{"formula": "m-hafnium oxide", "xc": "DFT-r2SCAN", "on-site force constant of Hf (softest direction) [eV/Å²]": 23.6, "on-site force constant of Hf (intermediate direction) [eV/Å²]": 24.7, "on-site force constant of Hf (stiffest direction) [eV/Å²]": 25.1}
{"formula": "wurtzite aluminum nitride", "case": "Al-site Hf, charge state +1", "xc": "DFT-PBEsol", "on-site force constant of Hf (softest direction) [eV/Å²]": 26.8, "on-site force constant of Hf (intermediate direction) [eV/Å²]": 34.2, "on-site force constant of Hf (stiffest direction) [eV/Å²]": 34.2}
{"formula": "4H-SiC", "sg": "P63mc", "case": "Hf on Si's site, 4H polytype, quasi-cubic (k) Si site, neutral", "xc": "DFT-HSE06", "remark": "from a small supercell, whose images affect the defect strongly", "on-site force constant of Hf (softest direction) [eV/Å²]": 24.9, "on-site force constant of Hf (intermediate direction) [eV/Å²]": 30.4, "on-site force constant of Hf (stiffest direction) [eV/Å²]": 30.4}
{"formula": "cubic gallium phosphide", "case": "Ga-site Hf, charge state +1", "xc": "DFT-HSE06", "remark": "from a small supercell, whose images affect the defect strongly", "on-site force constant of Hf (in any direction) [eV/Å²]": 15.5}
{"formula": "zinc-blende InP", "sg": "F-43m", "case": "Hf on In's site, charge +1", "xc": "DFT-HSE06", "on-site force constant of Hf (in any direction) [eV/Å²]": 14.2}
{"formula": "rutile GeO2", "sg": "P42/mnm", "case": "Hf on Ge's site, neutral", "xc": "DFT-HSE06", "on-site force constant of Hf (softest direction) [eV/Å²]": 20.0, "on-site force constant of Hf (intermediate direction) [eV/Å²]": 29.0, "on-site force constant of Hf (stiffest direction) [eV/Å²]": 39.4}
{"formula": "β-Ga2O3", "sg": "C2/m", "case": "Hf on Ga's site, octahedral Ga site, charge +1", "xc": "DFT-r2SCAN", "on-site force constant of Hf (softest direction) [eV/Å²]": 20.4, "on-site force constant of Hf (intermediate direction) [eV/Å²]": 26.3, "on-site force constant of Hf (stiffest direction) [eV/Å²]": 29.8}